When Si on O's site in bixbyite In2O3 (Ia-3) (charge +4, Si relaxed off the site, like an interstitial beside a vacancy) is calculated with GGA-PBEsol, the silicon–oxygen separation (2 closest O atoms neighbouring Si or its initial position) is 1.63 Å, the Si–O bond-stretching force constant k (2 closest O among the neighbours of Si and of its original site) is 24.6 eV/Å², the silicon–oxygen separation (3rd closest O atom neighbouring Si or its initial position) is 1.66 Å, the k_stretch(Si–O) for the 3rd closest O to Si among those adjacent to it or to its initial site is 21.6 eV/Å², the interatomic distance between Si and the 4th nearest of the oxygen atoms neighboring it or its starting position is 1.67 Å and the Si–O bond-stretching force constant (4th closest O atom among the neighbours of Si and of its original site) is 20.1 eV/Å².